According to isotropic Eliashberg theory in r²SCAN, rhombohedral Li$_3$BO (space group R$\bar{3}$m) (spin-orbit: if heavy) has a superconducting transition temperature from isotropic Eliashberg theory of 4.7 K.
According to r²SCAN+U, monoclinic CuO has a bulk modulus B$_0$ of 112 GPa.
At the DFT (r2SCAN) level, tetragonal bismuth oxide (Bi$_2$O$_3$) (space group P$\bar{4}$2$_1$c) shows a crystallographic density D$_x$ of 8.91 g/cm3, an energy relative to competing phases of 8 meV per atom and an atomization energy per atom of 3.89 eV/atom. When it is measured, the density is 9.14 g/cm³ (β, tetragonal). When Bi2O3 (P21/c) is measured, the cohesive energy is 1735.6 kJ/mol, or 3.5977 eV per atom (298.15 K, enthalpy of atomisation at 298 K).
At the DFT (r2SCAN) level, a (100) slab of monoclinic calcium yttrium oxide (Ca$_3$YO$_4$) (space group C2/m) shows a work function Φ of 3.58 eV.
At the DFT (r2SCAN) level, RaNiO3 (space group P63/mmc) shows an enthalpy of formation of -1.72 eV/atom.
At the r²SCAN+rVV10 level, the (100) cubic CdGa$_6$As$_4$Se$_4$ surface (space group F$\bar{4}$3m) (remark: may be polar) shows a surface energy of 0.81 J/m^2.
At the r²SCAN+U level, trigonal copper beryllium chromium oxide (CuBe$_2$CrO$_4$) (space group P$\bar{3}$m1) shows a G of 95 GPa and an elastic modulus of 244 GPa.
At the r²SCAN+rVV10 level, rhombohedral Ru$_2$Se$_3$S (space group R$\bar{3}$) (temperature: 300) shows a maximum directional lattice thermal conductivity at 300 K from the Boltzmann transport equation with r2SCAN of 16.01 W/(m·K), a Tr(κ$_L$)/3 of the isotopically pure material at 300 K (BTE, r2SCAN functional) of 14.73 W/(m·K), a four-phonon (4ph) share of scattering among the phonons responsible for heat transport at 300 K from the Peierls–Boltzmann equation in r2SCAN of 3.6 %, a mean free path above which phonons carry half of the heat at 300 K (Boltzmann transport, r²SCAN) of 57.7 nm, a κ$_{ph}$,a (300 K, r2SCAN BTE) of 12.61 W/(m·K) and a phonon thermal conductivity along b at 300 K from r²SCAN Boltzmann transport calculations of 12.61 W/(m·K).
At the r²SCAN+U level, monoclinic copper titanium oxide (CuTiO$_3$) (space group Cm) shows a crystallographic density D$_x$ of 5.22 g/cm3 and an energy relative to competing phases of 86 meV per atom.
According to r²SCAN+rVV10, a (331) slab of cubic gallium aluminum antimonide (GaAl$_3$Sb$_4$) (space group P$\bar{4}$3m) (remark: may be polar) has a surface energy of 0.90 J/m^2.
At the r²SCAN+rVV10 level, hexagonal cesium neodymium oxide (CsNdO$_2$) (space group P6$_3$/mmc) shows a crystallographic density D$_x$ of 6.44 g/cm3 and an energy relative to competing phases of -80 meV per atom. In the lab, CsNdO2 (β-RbScO2 type, P-6m2) shows a density of 6.28 g/cm³ (powder).
At the r²SCAN+rVV10 level, tetragonal hafnium telluride (HfTe$_4$) (space group P4/mcc) shows a cell volume per atom of 31.3 Å3/atom.
At the HSEsol level, CdSiAs2 (space group Pmc21) shows a cell volume per atom of 23.4 Å3/atom.
According to r²SCAN, of the electrons alone, at long wavelengths, monoclinic TiO(SeO$_3$) (space group C2/m) has a linear birefringence of 0.166 and a RI of 2.189.
According to DFT (r2SCAN), orthorhombic strontium titanium tantalum oxide (Sr$_4$TiTa$_3$O$_{12}$) (space group Cmmm) has a minimum ħω_p over polarizations of 4.12 eV, a ratio of the two largest principal plasma energies (smaller/larger) of 0.99, a solar absorptance α$_s$ (flat surface) of 42 %, a visible light transmission (VLT) at 10 nm film thickness of 95 %, a −ε′/ε″ (633 nm) of 2.18 and a power reflection coefficient at 633 nm of 65 %.
At the DFT (r2SCAN) level, trigonal titanium vanadium carbide (TiVC$_2$) (space group P$\bar{3}$m1) shows a G of 215 GPa and an elastic modulus of 518 GPa.